Computed values

According to r2SCAN+rVV10, triclinic bismuth scandium sulfide BiScS2 in P1, triclinic has a C24 of 1.3 GPa, a C25 of -1.6 GPa, a C26 of 0.2 GPa, a C34 of 2.9 GPa, a C35 of 2.4 GPa and a C36 of -5.2 GPa.
According to r²SCAN, monoclinic strontium magnesium aluminum nitride SrMg2Al2N4 in Cm, monoclinic has a bulk modulus B0 of 138 GPa.
At the r2SCAN+U level, monoclinic calcium chromium hafnium oxide Ca2CrHfO6 in P21/c, monoclinic shows a mean atoms-in-molecules (AIM) charge on Ca of 1.60 e, a mean atoms-in-molecules (AIM) charge on Cr of 2.12 e, a mean atoms-in-molecules (AIM) charge on Hf of 2.64 e and a mean atoms-in-molecules (AIM) charge on O of -1.33 e.
At the r²SCAN level, YMgB in Cmcm shows a plasma frequency of 4.59 eV, an RMS Fermi velocity of 5.53 ×10⁵ m/s, a ρ·λ of 14.1 ×10⁻¹⁶ Ω m², a minimum plasma frequency of 3.68 eV, a maximum Drude plasma frequency of 5.80 eV and a ρλ along the most favorable axis of 9.11 ×10⁻¹⁶ Ω m².
At the r²SCAN level, cubic Sc4PS3 in Pm-3m, cubic shows a plasma frequency of 5.54 eV, an RMS Fermi velocity of 6.87 ×10⁵ m/s and a ρ·λ of 11.3 ×10⁻¹⁶ Ω m².
At the r²SCAN level, orthorhombic Nb5Fe6Al intermetallic in Immm, orthorhombic shows an electronic DOS at the Fermi energy of 0.71 per eV per atom.
According to r²SCAN, orthorhombic manganese iron boride MnFe2B4 in Immm, orthorhombic (remark: metallic, and in good metals electrons carry most of the heat) has a Pugh ratio (K/G) of 1.37, a speed of sound (longitudinal) of 8.56 km/s, a vt of 5.21 km/s, an average speed of sound of 5.75 km/s, a Debye temperature (ΘD) of 859 K and an amorphous limit of the lattice thermal conductivity of 2.7 W/(m K).
According to r2SCAN+rVV10 shifted to the HSE06 gap, tetragonal Cs2MgGeTe4 in I-42m, tetragonal has a refractive index n (λ → ∞) of 2.42, an ion-clamped dielectric constant of 5.85, a n(589 nm) of 2.72, a birefringence in the long-wavelength limit of 0.177, a birefringence (λ = 589 nm) of 0.225 and a direct absorption onset at α = 1 μm⁻¹ of 2.34 eV.